Computed values

We ran DFT (PBE) on ordered Ga₀.₆Al₀.₄P₀.₈As₀.₂ (Imm2) and found that its lattice parameter along the a axis is 3.929 Å, its lattice constant b is 19.62 Å and its lattice parameter c is 5.549 Å.